Q: What does EV93 give for ScAcAgKSe4 (P2/m)?
A: The calculated energy band gap is 1.56 eV.